GGA-PBE run on La₂Pd₂Cd in P4/mbm, #127 finished: formation energy from the elements = -0.8 eV per atom
GGA-PBE run on Ti₄O₅ in I4/m, #87 finished: modulus of rigidity (G) = 74 GPa, Young's modulus = 198 GPa
r2SCAN meta-GGA run on CuNi3O4 in Cmmm finished: magnetization M = 0.1 μ_B/atom
r2SCAN+rVV10 run on K₂NiS₂ in Immm, #71 finished: crystallographic density Dx = 3.01 g/cc, decomposition energy (negative if stable) = -13 meV per atom, crystal binding energy relative to isolated atoms = 3.62 eV per atom
r2SCAN+U+rVV10 run on MnRuBr₆ in R3̄, #148 (remark: the magnetic order is undecided) finished: largest atomic magnetic moment = 4.48 Bohr magnetons, μ_0M_s = 0.17 T, min(E_non-FM) − EFM = 5 meV per magnetic atom
r2SCAN meta-GGA run on manganese gallium nitride (Mn₃GaN) in Pm3̄m, #221 finished: computed band gap = 0.0 eV
r2SCANh run on CaMn₄O₈ in C2/m, #12 finished: largest atomic magnetic moment = 3.29 Bohr magnetons, μ_0M_s = 0.00 T, min(E_non-FM) − EFM = -4 meV per magnetic atom
r2SCAN meta-GGA run on PbTa2O6 in Cmm2 finished: magnetization M = 0.0 μ_B/atom
TASK run on elpasolite Rb2KGaF6 in Fm-3m finished: computed band gap = 9.7 eV
r2SCAN+rVV10 run on SbTeCl in P6₃mc, #186 finished: energy of exfoliation = 18.3 meV/Å²
GGA-PBE run on cubic rhenium(VI) oxide(111) surface in Pm3̄m, #221 finished: WF = 6.0 eV [expt.: ReO3 (Pm-3m): work function 6.75 eV (film, polycrystalline)]
r2SCAN+rVV10 run on ordered BiGa₀.₅Al₀.₅O₃ in Cm, #8 finished: computed minimum direct band gap = 3.10 eV
r2SCAN+U run on Ca₂FeO₄ in Pbca, #61 (remark: the magnetic order is undecided) finished: magnetization M = 0.6 μ_B/atom
GGA-PBE run on BeMnSiO₄ in I4̄, #82 finished: mean atomic volume = 11 Å3/atom
GGA-PBE run on Li₂BC₅ in Cmcm, #63 finished: magnetization M = 0.0 μ_B/atom
r2SCAN+rVV10 run on Cu₃PTe₄ in I4̄2m, #121 finished: magnetization M = 0.0 μ_B/atom